DFT results

formula, case, method, remark, Y 3d5/2 chemical shift referenced to the substrate's own Y 3d5/2 line [eV], "Y 3d5/2 XPS shift due to initial-state effects, measured from the substrate's own peak [eV]", final-state term of ΔE_B(Y 3d5/2) relative to the substrate peak [eV]
bare bixbyite Y2O3(111), "surface Y atom (bonded to 5 O, and to O of the adsorbate; 0.8 Å below the adsorbate-free surface's top heavy atom; one of 2 alike) beside reacted MeOH (split into CH3O (on Y) and H (on O)), coverage 0.52 per nm²", r2SCAN ΔSCF on r2SCAN+rVV10 geometries, "its lab check passed, but had no case like this; other products may be lower; less sure for a transition metal in a compound", 0.30, 0.13, 0.17